DFT results

r2SCAN gives PaO2(IO3) (space group Pmn21) a volume of 18 Å³ per atom.

r2SCAN gives CsNa2BN2 (space group I4/mmm) a volume of 17 Å³ per atom.